First-principles data

Hf4Sn3V (space group #140) by r2SCAN + SOC -> V orbital magnetic moment (spin quantization axis along c) -0.140 Bohr magnetons
Co2F7Rb3 (space group #139) by r2SCAN+U -> T_N 75 K, mean-field ordering temperature 140 K, Curie–Weiss temperature -144 K, magnon energy bandwidth 24 meV, fastest spin-wave speed 9.8 km s⁻¹
Au4Pt3Sr2 (space group #69) by r2SCAN meta-GGA -> magnitude of C_Q(Au) 287 MHz, maximum gold nuclear quadrupole resonance (NQR) frequency 144 MHz
Al3GaN4 (space group #8) by r2SCAN meta-GGA (remark: signs depend on the cell's orientation) -> Pockels coefficient r33 -0.40 pm/V, Pockels coefficient r62 -0.39 pm/V
Mn3TiV2 (space group #123) by r2SCAN meta-GGA -> inverse volume compressibility 49.3 GPa
α-PbO2-type tin dioxide (space group #60), tin self-interstitial (Sn_i), in the growth regime where the defect forms most readily by r2SCAN with HSE06 band edges (remark: further charges may be stable) -> ΔH_f (E_F = E_VBM + E_g/2) -0.72 eV
O9P3Ru (space group #2) by r2SCAN meta-GGA -> Ru RMS displacement per axis at 298 K 0.071 Å, P RMS displacement per axis at 298 K 0.077 Å, O RMS displacement per axis at 298 K 0.101 Å
BABF (BaAl(BO3)F2) (space group #190), substitutional vanadium on the aluminum site by r2SCAN with HSE06 band edges -> trap level E_t − E_v (2+/+) 1.97 eV, trap depth E_c − E_t (2+/+) 6.34 eV, trap level E_t − E_v (+/0) 3.52 eV, trap depth E_c − E_t (+/0) 4.79 eV, trap level E_t − E_v (0/-) 5.80 eV, trap depth E_c − E_t (0/-) 2.50 eV